{"compound": "anatase cell of 16 TiO2 units with 1 of its titanium atoms replaced by cerium", "system": "stress-free, space group C2, the ideal anatase cell's axes a ≤ b", "method": "DFT-LDA", "remark": "not checked against measurements; includes local shifts around the defects", "mean polar displacement of Ti along a [Å]": 0.001, "mean polar displacement of Ti along b [Å]": 0.001, "mean polar displacement of Ti along c [Å]": 0.000, "ionic polarization from formal charges [μC/cm²]": 0.2}
{"compound": "Pd", "space_group": "Fm-3m, no. 225", "system": "S_i defect, p(H2S) = p(H2) = 1 bar, assuming no compound formation", "method": "r2SCAN+rVV10 on rescaled r2SCAN geometries", "remark": "not checked against measurements; run without spin, though r2SCAN would give the crystal moments", "log10 of the solubility in S atoms per host atom (100 °C)": -5.8, "log10 of the solubility in S atoms per host atom (400 °C)": -4.5, "log10 of the solubility in S atoms per host atom (800 °C)": -3.8}
{"compound": "the gas-phase reaction Si(NMe2)3(OAc) → Si(NMe2)3 + OAc", "method": "PBE0-D3(BJ)", "shortest Si-O distance to the leaving ligand in the reactant [Å]": 1.702, "longest Si-O distance to the leaving ligand in the reactant [Å]": 3.050, "total Wiberg-Mayer bond order to the leaving ligand": 0.62, "relaxed force constant of the bond that breaks [N/m]": 309, "Bader charge on the leaving ligand in the reactant [e]": -0.86, "electronic dissociation energy to unrelaxed fragments [kJ/mol]": 529}
{"compound": "CoSi", "space_group": "P213, no. 198", "system": "freestanding (100) thin film (t = 0.44 nm), 8-atomic-layer slab, Co/Si termination on both sides, each cut 1.32 Å above the adjacent Co/Si layer", "method": "RPBE on rescaled r2SCAN geometries", "remark": "this method missed its lab check on elements' work functions", "work function [eV]": 4.63}
{"compound": "isolated neutral C–Sn atom pair", "system": "lowest-lying state found, unrestricted orbitals", "method": "scalar-relativistic r2SCAN", "net number of unpaired spins (0.15 Å apart)": 0.00, "net number of unpaired spins (0.2 Å apart)": 0.00, "net number of unpaired spins (0.25 Å apart)": 0.00, "net number of unpaired spins (0.3 Å apart)": 0.00, "net number of unpaired spins (0.35 Å apart)": 0.00, "net number of unpaired spins (0.4 Å apart)": 0.00}
{"compound": "Cu", "space_group": "Fm-3m, no. 225", "system": "Pt_Cu defect", "method": "RPBE + defect scattering theory", "remark": "spin-orbit coupling would change it", "residual resistivity in the dilute limit [μΩ cm per at.%]": 1.54}
{"compound": "gas-phase dissociative ionization e⁻ + GaMe(vinyl) → Ga(vinyl) + CH3⁺ + 2 e⁻", "method": "CCSD(T)//ωB97X-D3(BJ)", "remark": "not checked against measurements", "thermochemical threshold energy at 0 K [eV]": 11.16}
{"compound": "bare Ru(0001) substrate", "system": "ordered monolayer of the phosphonic acid C6H7O3P (R-PO(OH)2 → RPO3* + H2, R = phenyl)", "method": "r2SCAN+rVV10 on rev-vdW-DF2 geometries", "remark": "not checked against measurements; a small difference, which magnifies errors", "reaction energy per added molecule (on going from 3.17 to 3.97 per nm², negative if favourable) [eV]": -3.4, "reaction energy per added molecule (on going from 3.97 to 4.54 per nm², negative if favourable) [eV]": -2.2}
{"compound": "gas-phase ion-pair formation e⁻ + SiH3(iPr) → SiH2(iPr)⁺ + H⁻ + e⁻", "method": "CCSD(T)//ωB97X-D3(BJ)", "remark": "not checked against measurements", "thermochemical threshold energy at 0 K [eV]": 10.19}
{"compound": "amorphous TiO2 with 4.1 OH per nm², carrying the product of O-H* + MoOF4 → O-MoOF3* + HF", "system": "H2 adsorbed, 1.46 nm² cell", "method": "HSE06-D3(BJ)//r2SCAN+rVV10", "remark": "not checked against measurements; one patch of a glass that a learned potential made; the reference surface relaxed to a lower form", "molecular adsorption energy (negative if bound) [eV]": -0.15}
{"compound": "α-cristobalite SiO2(101) with 4.9 single silanols per nm²", "system": "etch step (*O)3Si(OH) + HF(g) → (*O)3SiF + H2O(g) (HF replacing OH), 1.63 nm² cell", "method": "r2SCAN+rVV10", "Si-F distance at the transition state (a bond that the reaction forms) [Å]": 1.99, "O-H distance at the transition state (a bond that the reaction forms) [Å]": 1.13, "F-H distance at the transition state (a bond that the reaction breaks) [Å]": 1.23, "Si-O distance at the transition state (a bond that the reaction breaks) [Å]": 1.73, "lower bound on the transition state's imaginary frequency [cm-1]": 746}
{"compound": "the gas-phase reaction HfCpCl3 + Si(NH2)(OSiH3)3 → Hf(NH2)CpCl2 + SiCl(OSiH3)3", "system": "second reactant: a molecular model of an amino group on oxide; surface modeled: silicon oxynitride", "method": "ωB97M-V//ωB97X-D3(BJ)", "remark": "not checked against measurements", "reaction enthalpy at 298 K [kJ/mol]": 54.3, "Gibbs energy of reaction at 100 °C and 1 bar [kJ/mol]": 54.1, "Gibbs energy of reaction at 200 °C and 1 bar [kJ/mol]": 54.3, "Gibbs energy of reaction at 300 °C and 1 bar [kJ/mol]": 54.6, "Gibbs energy of reaction at 400 °C and 1 bar [kJ/mol]": 54.9}
{"compound": "Cu substituting for Si at the Σ5 (310)[001] symmetric tilt grain boundary in fluorite CoSi2", "system": "1.12 solute atoms per nm²", "method": "r2SCAN meta-GGA", "remark": "not checked against measurements; a lower structure may exist", "segregation energy from the same sort of site in bulk CoSi2 (negative if bound) (most stable site) [eV]": -1.27}
{"compound": "product complex of the gas-phase oxygen transfer Ir(acac)(CO)2 + N2O → IrO(acac)(CO)2 + N2", "system": "singlet; acac: acetylacetonate", "method": "ωB97X-D3(BJ)", "remark": "spin-contaminated", "N-O distance (bond that the reaction breaks) [Å]": 3.11, "N-O Mayer bond order (bond that the reaction breaks)": 0.00, "Ir-O distance (bond that the reaction forms) [Å]": 1.94, "Ir-O Mayer bond order (bond that the reaction forms)": 1.14}
{"compound": "TiF4 + Si2H6 → Ti(SiH3)F3 + SiH3F (silylation, gas phase)", "method": "transition-state theory with Eckart tunneling on PW6B95-D3(BJ)//ωB97X-D3(BJ)", "remark": "not checked against measurements", "log10 of the rate constant in cm³ molecule⁻¹ s⁻¹ (100 °C, high-pressure limit)": -34.0, "log10 of the rate constant in cm³ molecule⁻¹ s⁻¹ (200 °C, high-pressure limit)": -29.7, "log10 of the rate constant in cm³ molecule⁻¹ s⁻¹ (300 °C, high-pressure limit)": -26.9, "log10 of the rate constant in cm³ molecule⁻¹ s⁻¹ (400 °C, high-pressure limit)": -24.9}
{"compound": "acid dissociation [Zr(H3SiO4)(OH)3(H2O)2] ⇌ [Zr(H3SiO4)(OH)4(H2O)]⁻ + H⁺ in water", "system": "ligand, in any protonation state: silicate", "method": "PBE0-D3(BJ)/SMD//B3LYP-D4 with 12 explicit outer waters", "remark": "the same calculation in ωB97M-V/SMD missed its lab check; the method's mean absolute error on like measurements is 2.2 log units", "pKa at 25 °C": 9.5}
{"compound": "(110)-oriented rutile SnO2 with a bare surface", "system": "reaction Sn* + 2 BBr3(g) → [2 B in Sn's place, with 2 Br adsorbed]* + SnBr4(g) at a top Sn atom (originally bonded to 5 O), simulation cell with a 1.29 nm² cross-section parallel to the surface", "method": "r2SCAN+rVV10", "remark": "not checked against measurements; sensitive to the slab's thickness", "reaction energy of the conversion [eV]": -5.70}
{"compound": "V3B4", "space_group": "Immm, no. 71", "system": "crystal structure from r²SCAN, cell edges a, b, c in order of increasing length", "method": "HSE06 hybrid DFT", "ballistic conductance per area (across the (001) plane) [×10¹⁵ S/m²]": 0.692, "ballistic conductance per area (across the (100) plane) [×10¹⁵ S/m²]": 0.844, "ballistic conductance per area (across the (010) plane) [×10¹⁵ S/m²]": 0.751, "ballistic conductance per area (across the (110) plane) [×10¹⁵ S/m²]": 0.764, "ballistic conductance per area (across the (101) plane) [×10¹⁵ S/m²]": 0.838, "ballistic conductance per area (across the (011) plane) [×10¹⁵ S/m²]": 0.747}
{"compound": "the gas-phase reaction Ni(Me-amd)2 → Ni(Me-amd)(CH3) + CH3NCNCH3", "system": "Me-amd: N,N'-dimethylacetamidinate", "method": "CCSD(T)//PBE0-D3(BJ)", "remark": "not checked against measurements; the program warned about an electronic state; a ground state's spin is unsure", "reaction enthalpy at 298 K [kJ/mol]": 271.8}
{"compound": "interstitial F in amorphous Ga2O3", "system": "mean over sites, Fermi level at the conduction band minimum, against ½F2", "method": "HSE06 hybrid DFT", "remark": "a learned potential made the glass; not checked against measurements", "formation energy (charge -1) [eV]": -3.66}
{"compound": "rock-salt MgO supercell with 1 of its 16 Mg atoms replaced by Ca", "system": "stress-free, space group Im-3m, pseudocubic axes a ≤ b ≤ c", "method": "DFT (PBEsol)", "remark": "not checked against measurements", "lattice constant a [Å]": 4.253, "lattice constant b [Å]": 4.253, "lattice constant c [Å]": 4.253, "volume per formula unit [Å³]": 19.24}
{"compound": "gaseous Co(OSi(OH)3)Cp", "method": "PBE0-D3(BJ)//ωB97X-D3(BJ)", "energy of the doublet relative to the quartet [kJ/mol]": 33.9}
{"compound": "gaseous GeH(SiH3)", "system": "name: hydrido(silyl)germanium", "method": "ωB97M-V//ωB97X-D3(BJ)", "Ge 4p share of the extra electron's orbital in the relaxed anion [%]": 92, "H 1s share of the extra electron's orbital in the relaxed anion [%]": 5, "root-mean-square radius of the extra electron's orbital in the relaxed anion [Å]": 2.0}
{"compound": "4H-SiC(0001), with one H on each top Si atom", "system": "etch step (*C)3SiH + OH(g) → (*C)3Si• + H2O(g) (OH• taking H), 0.98 nm² cell", "method": "HSE06-D3(BJ)//r2SCAN+rVV10 with a ωB97M-V cluster correction", "remark": "not checked against measurements; on the hexagonally stacked one of this polytype's two terraces", "reaction energy (from the separated reactants to the separated products) [eV]": -1.14, "reaction energy (from the separated reactants to the adsorbed products, before desorption) [eV]": -1.26, "desorption energy of the gaseous product [eV]": 0.12}
{"compound": "gas-phase reaction InF3(PMe3) → InF3 + PMe3", "method": "PBE0-D3(BJ)", "In-P distance to the leaving ligand in the reactant [Å]": 2.586, "total Wiberg-Mayer bond order to the leaving ligand": 0.61, "relaxed force constant of the bond that breaks [N/m]": 99, "Bader charge on the leaving ligand in the reactant [e]": 0.34, "electronic dissociation energy to unrelaxed fragments [kJ/mol]": 213}
{"compound": "SiCl4 adsorbed on bare Si0.5Ge0.5(100), with buckled dimers (p(2×2))", "system": "coverage 0.82 per nm², intact", "method": "r2SCAN+rVV10", "remark": "this method missed its lab check; one random arrangement of the alloy; at best metastable, as a reacted form is lower in r2SCAN+rVV10", "adsorption energy (negative if bound) [eV]": -0.45}
{"compound": "borophosphosilicate glass with three B and two P to 14 Si (modelled as Si28B6P4O75)", "system": "reaction B-O + H2O → B-OH + H-O of one molecule with one B-O bond, at one 1.36 Å bond picked for a low product, with the attacked B bonded to 3 O, and the leaving O to 1 B and 1 Si at an angle of 149° to the bond, with the molecule beside it, before it reacts", "method": "r2SCAN+rVV10", "remark": "the glass is a bond-switching model", "Bader charge of the attacked B [e]": 2.44, "Bader charge of the leaving O [e]": -1.63, "Bader charge of the molecule's O [e]": -1.25, "Bader charge of the transferred H [e]": 0.61}
{"compound": "gaseous RuH(SiHCl2)(dmbd)(CO)2", "system": "dmbd: 2,3-dimethylbutadiene", "method": "ωB97X-D3(BJ)", "dipole moment [D]": 5.52}
{"compound": "gas-phase dissociation SnMe3(OiPr) → SnMe2(OiPr) + CH3", "method": "ωB97M-V//ωB97X-D3(BJ)", "remark": "not checked against measurements", "bond dissociation energy at 0 K [eV]": 2.94}
{"compound": "PbTiO3 with the perovskite structure", "system": "biaxially strained (001) film, ε = +1%, Amm2 structure, pseudocubic axes a_pc ≤ b_pc", "method": "r2SCAN+rVV10", "remark": "not checked against measurements", "lattice constant a [Å]": 4.026, "lattice constant b [Å]": 4.026, "lattice constant c [Å]": 3.867, "volume per formula unit [Å³]": 62.67, "mean bond angle at the anions that join octahedra [degrees]": 166.5}
{"compound": "ZnO", "system": "Ti_Zn defect", "method": "r2SCAN meta-GGA", "distance from the Ti atom to its nearest neighbour, O (charge +2) [Å]": 1.84, "displacement of the Ti atom from the lattice site (charge +2) [Å]": 0.02}
{"compound": "the gas-phase dissociative ionization e⁻ + SnF2I → SnF2⁺ + I + 2 e⁻", "method": "PBE0-D3(BJ)//ωB97X-D3(BJ)", "remark": "not checked against measurements", "thermochemical threshold energy at 0 K [eV]": 11.62}